First-principles data

According to r2SCAN+rVV10, a CuInP2S6-type monolayer of CuInP2S6 in its polar form (the polar form is taken with its dipole pointing up, doped by two symmetric gates, carriers at 300 K, atoms held fixed, steps are vacuum above minus below, each extrapolated to the plane midway between the outermost atoms) (remark: not checked against measurements) has an electrostatic potential step with 10×10¹³ holes per cm² of 549.0 mV, an electrostatic potential step with 3×10¹³ holes per cm² of 528.2 mV, an electrostatic potential step with 1×10¹³ holes per cm² of 506.0 mV, an electrostatic potential step with no carriers of 484.7 mV, an electrostatic potential step with 1×10¹³ electrons per cm² of 475.0 mV and an electrostatic potential step with 3×10¹³ electrons per cm² of 456.0 mV.